Calculations on an O atom (bonded to 2 In and 1 Ga; to 2 In, 1 Ga and 1 Zn without the defect; 2.73 Å from the defect) at an O vacancy (charge +2; the missing O was bonded to 2 In, 1 Ga and 1 Zn; nearest metals In at 2.3 Å, Zn at 2.4 Å, In at 2.5 Å, Ga at 2.8 Å and Zn at 3.3 Å) in amorphous InGaZnO4 with r2SCAN (remark: such values missed their lab check; a learned potential made the glass) yield a ¹⁷O quadrupole coupling constant (C_Q) of 3.05 MHz and a quadrupolar asymmetry parameter η_Q of 0.83.